DFT results

Formula  Space group  Theory  Remark  Result
VFe4AlSi2  R-3m, rhombohedral  HISS  doubtful  hole mass (harmonic mean over directions) 1.119 m_e
BaZnSbH  P3m1, trigonal  PBEsol  -  hole mass (harmonic mean over directions) 0.190 m_e; shear modulus (Hill average) 33.65 GPa; Young's modulus (Hill average) 81.44 GPa; elastic constant C11 113.2 GPa; elastic constant C12 27.59 GPa
Ba2GeTe4  P21/m  PBEsol  -  hole mass (harmonic mean over directions) 0.212 m_e; highest zone-centre vibration of the computed cell 230.0 cm⁻¹
MgGa2SnO6  R3  PBEsol  -  hole mass (harmonic mean over directions) 1.638 m_e; shear modulus (Hill average) 83.56 GPa; Young's modulus (Hill average) 217.4 GPa; elastic constant C11 323.8 GPa; elastic constant C12 147.4 GPa
BaSrCa3O5  Cm, monoclinic  r²SCAN+D3(BJ)  doubtful  hole mass (harmonic mean over directions) 0.949 m_e
AgAlTeSe  I212121  r2SCAN  -  hole mass (harmonic mean over directions) 0.491 m_e; highest zone-centre vibration of the computed cell 347.2 cm⁻¹; energy of mixing from AgAlTe2 and AgAlSe2 in the I-42d structure 14.89 meV/atom
RbVCl6  F-43m  PBEsol  doubtful  hole mass (harmonic mean over directions) 1.688 m_e
Mg4Te7O  R3  HSE06  -  hole mass (harmonic mean over directions) 0.433 m_e
BaPtWO6  P312  mBJ  -  hole mass (harmonic mean over directions) 1.825 m_e
KScZr2O6  Imm2  AM05  -  hole mass (harmonic mean over directions) 1.231 m_e
CsRbKSb  F-43m, cubic  PBEsol  doubtful  hole mass (harmonic mean over directions) 0.705 m_e
LuSnSbTe4  R3m, rhombohedral  r²SCAN+rVV10  doubtful  hole mass (harmonic mean over directions) 0.485 m_e